Calculated properties

Compound & Symmetry & Case & Theory & Remark & Result \\
\hline
chalcopyrite CuAlS2 & - & Al-site Ni (Ni_{Al}), 1 in every 8 substituted & PBEsol+U & - & total spin moment per cell 3.003 Bohr magnetons; highest spin moment of any atom 1.436 Bohr magnetons \\
IrPt4Ni5 & P4/mmm & Pt-site Pd (Pd_{Pt}) (site 2 of 2), with 25% palladium & DFT-r2SCAN & - & density of states within about 0.4 eV of the Fermi energy 1.142 states/eV per atom; DOS spin polarization near E_F -38.64 %; total spin moment per cell 5.823 Bohr magnetons; highest spin moment of any atom 0.918 Bohr magnetons \\
BaScCuTe3 & Cmcm & neutral Sc self-interstitial (Sc_{i}), 36 atoms/cell & DFT-r2SCAN & doubtful: the moment doesn't fit the electron count, so bands are partly filled on this k-mesh & total spin moment per cell 1.558 Bohr magnetons; highest spin moment of any atom 0.549 Bohr magnetons \\
Mn3Fe4Co & Pmm2 & - & MEAM (force field) & - & bulk modulus K 167 GPa \\
Ca2PtNiN & P4/mmm & neutral Ca vacancy (V_{Ca}), 30 atoms/cell & r2SCAN+rVV10 & - & density of states within about 0.4 eV of the Fermi energy 0.377 states/eV per atom \\
PtZn3 (100) & I4/mmm & film thickness 3.8 Å & AM05 & doubtful & density of states within about 0.2 eV of the Fermi energy 0.383 states/eV per atom \\
BaSrIn (110) & F-43m & film thickness 11.5 Å & mTASK & doubtful: the run may have ended in a false, metastable or unconverged electronic or spin state & vacuum work function 2.11 eV \\
MoTlO4 & Cmmm & - & rMS-RPBEl & - & reflectance (589 nm) 23.30 %; 589 nm refractive index 2.851; imaginary refractive index (589 nm) 0.195; 193 nm refractive index 1.709; imaginary refractive index (193 nm) 0.907 \\
W5RuIr4 & P4/mmm & - & PET-OMat-S (machine-learned potential) & - & volume 15.2 Å3/atom \\
NbVMo8Si6 & C2 & neutral Si vacancy (Vac_{Si}) (next to 8 Mo, 1 Nb and 1 V), 32-atom supercell, referenced to the pure elements & DFT-HSE06 & doubtful: it includes the strain energy of another functional's geometry & formation energy 3.54 eV \\
ZrTiSi2Te2 & P4mm & - & DFT-r2SCAN & doubtful: it relaxed to a cell whose proportions differ from the given one's by over 8% & bulk modulus K 42 GPa \\
CsCl-type VTc (110) & - & film thickness 4.2 Å & v2-sregTM & - & density of states within about 0.2 eV of the Fermi energy 1.113 states/eV per atom \\
InCu3O2 & Ibam & - & DFT-PBEsol & - & density of states within about 0.4 eV of the Fermi energy 0.145 states/eV per atom; Voigt–Reuss–Hill shear modulus 4.32 GPa; aggregate Young's modulus Y (VRH) 12.78 GPa; Hill-averaged Poisson ratio 0.477 \\
LaPdSb2 (100) & P4/nmm & film thickness 8.9 Å & DFT-HSE06 & doubtful: it includes the strain energy of another functional's geometry & surface energy per unit area 0.86 J m⁻² \\
Y2C electride & R-3m & - & WC & doubtful: it includes the strain energy of another functional's geometry & ΔH_f -0.36 eV/atom \\
YNiAu & P21/c & Au-site Ag (Ag_{Au}), 1 in every 8 substituted & DFT-r2SCAN & - & cell length a 6.116 Å; lattice parameter b 5.301 Å; c 7.426 Å; average of the 3 shortest interatomic distances from the doping site 2.618 Å; per-atom volume change ΔV/V_0 0.100 % \\
Pd3Se2 (100) & Cmcm & film thickness 7.1 Å & DFT-r2SCAN & doubtful & density of states within about 0.2 eV of the Fermi energy 0.518 states/eV per atom \\
La6SbBi3As2 & C2 & - & DFT-PBEsol & - & density of states within about 0.4 eV of the Fermi energy 0.236 states/eV per atom; La6SbBi5–La6SbAs5 mixing energy (C2/m endmembers as reference) 22.56 meV atom⁻¹ \\
Ba4AgGe & C2/c & (001) surface, 12.3 Å film & DFT-r2SCAN & - & density of states within about 0.2 eV of the Fermi energy 0.967 states/eV per atom \\
In3Ga2N5 & R3m & - & DFT (LDA) & - & theoretical HOMO-LUMO energy gap ΔE_HL 0.045 eV \\
CuV2F12 & P-1 & - & BEEF-vdW & - & magnetization M 0.07 μ_B/atom \\
La2Pd2SiAs & P-6m2 & - & vdW-DF-cx & - & density of states within about 0.2 eV of the Fermi energy 0.524 states/eV per atom \\
CsHgInCl6 & P312 & (11-20) surface, 13.5 Å film & HISS & doubtful: it includes the strain energy of another functional's geometry & surface energy per unit area 0.08 J m⁻² \\
La4Ni3O8 & I4/mmm & Ni-site Ag (Ag_{Ni}) (site 1 of 2), 1 in every 6 substituted & DFT-r2SCAN & - & cell length a 4.012 Å; c 25.98 Å; average of the 4 shortest interatomic distances from the doping site 2.171 Å; per-atom volume change ΔV/V_0 2.203 % \\